{"compound": "Sr/Ge co-substituted wurtzite AlN with cation-site fractions of 8.33% Sr and 8.33% Ge", "system": "zero external stress, single Al₄₀Sr₄Ge₄N₄₈ SQS cell, concerted ferroelectric switching via layered hexagonal geometry", "method": "r2SCAN", "remark": "the same calculation in r2SCAN+rVV10 missed its lab check; real films switch at far lower fields", "intrinsic coercive field from the path's steepest slope (forward) [MV/cm]": 38.6, "intrinsic coercive field from the path's steepest slope (backward) [MV/cm]": 38.6}
{"compound": "wurtzite GaN with As on 4.17% of the anion sites", "system": "stress-free, Ga48N46As2 cell, uniform polarization reversal through the layered hexagonal structure", "method": "r2SCAN+rVV10", "remark": "this method missed its lab check; real films switch at far lower fields", "intrinsic coercive field from the path's steepest slope (forward) [MV/cm]": 38.2, "intrinsic coercive field from the path's steepest slope (backward) [MV/cm]": 38.1}
{"compound": "Hf₀.₅Zr₀.₅O₂:Sr (Pca2₁, 3.12% cation-site substitution, 1.56% of O sites vacant for charge balance)", "system": "Zr₁₆Hf₁₅SrO₆₃ SQS (one configuration), (111) film strained biaxially by +1%, collective polarization reversal with role reversal of polar and spacer layers", "method": "r2SCAN", "remark": "the same calculation in r2SCAN+rVV10 missed its lab check; real films switch at far lower fields", "intrinsic coercive field from the path's steepest slope (forward) [MV/cm]": 10.1, "intrinsic coercive field from the path's steepest slope (backward) [MV/cm]": 10.0}
{"compound": "Ca/Nb co-substituted wurtzite GaN with cation-site fractions of 33.3% Ca and 16.7% Nb", "system": "zero external stress, single Ga₂₄Ca₁₆Nb₈N₄₈ SQS cell, concerted ferroelectric switching via layered hexagonal geometry", "method": "LDA", "remark": "the same calculation in r2SCAN+rVV10 missed its lab check; real films switch at far lower fields", "intrinsic coercive field from the path's steepest slope (forward) [MV/cm]": 11.4, "intrinsic coercive field from the path's steepest slope (backward) [MV/cm]": 13.1}
{"compound": "ZrO₂:Ti (Pca2₁, Ti on 12.5% of cation sites)", "system": "Zr₂₈Ti₄O₆₄ SQS (one configuration), (001) film strained biaxially by -2%, collective polarization reversal with role reversal of polar and spacer layers", "method": "PBEsol", "remark": "the same calculation in r2SCAN+rVV10 missed its lab check; real films switch at far lower fields", "intrinsic coercive field from the path's steepest slope (forward) [MV/cm]": 11.6, "intrinsic coercive field from the path's steepest slope (backward) [MV/cm]": 11.2}
{"compound": "wurtzite AlN with Si on 6.25% of the cation sites and compensating vacancies on 2.08% of the cation sites", "system": "(0001) film at +2% biaxial strain, one quasi-random Al44Si3N48 cell, uniform polarization reversal through the layered hexagonal structure", "method": "r2SCAN+rVV10", "remark": "this method missed its lab check; real films switch at far lower fields", "intrinsic coercive field from the path's steepest slope (forward) [MV/cm]": 28.4, "intrinsic coercive field from the path's steepest slope (backward) [MV/cm]": 28.5}
{"compound": "Pca2₁ HfO₂ with Y on 3.12% and P on 3.12% of the cation sites", "system": "mechanically free, single SQS configuration Hf₃₀YPO₆₄, uniform polarization flip, spacer layers turn polar and polar layers turn into spacers", "method": "r2SCAN+rVV10", "remark": "this method missed its lab check; another path to the same state is lower; real films switch at far lower fields", "intrinsic coercive field from the path's steepest slope (forward) [MV/cm]": 18.3, "intrinsic coercive field from the path's steepest slope (backward) [MV/cm]": 16.9}
{"compound": "Pca2₁ Hf₀.₅Zr₀.₅O₂ with Y on 12.5% and Mo on 6.25% of the cation sites", "system": "0 GPa, one Hf₁₃Zr₁₃Y₄Mo₂O₆₄ quasirandom supercell, spatially uniform +P to −P switching, cross-plane oxygen motion through Pbcm", "method": "r2SCAN+rVV10", "remark": "this method missed its lab check; real films switch at far lower fields", "intrinsic coercive field from the path's steepest slope (forward) [MV/cm]": 17.0, "intrinsic coercive field from the path's steepest slope (backward) [MV/cm]": 17.1}